{"compound": "TiCr2In", "space_group": "P4mm", "method": "r²SCAN", "net magnetic moment μ [μB/atom]": 0.05}
{"compound": "TiIn₂Ge", "space_group": "I4/mmm", "method": "r²SCAN", "remark": "the magnetic order is undecided", "net magnetic moment μ [μB/atom]": 0.07}